Calculated properties

Q: What does r²SCAN give for TaMnSi (Pnma)?
A: The V/N is 13.9 A^3/atom.

When BaMoO4 (I41/a) is measured, the density is 4.975 g/cm³ (298 K).
Q: What does r2SCAN+U+rVV10 give for BaMoO$_4$ (Ia$\bar{3}$d)?
A: The ρ$_{calc}$ is 4.35 g/cm^3 and the E$_{hull}$ (compound itself excluded from the hull) is 125 meV atom⁻¹.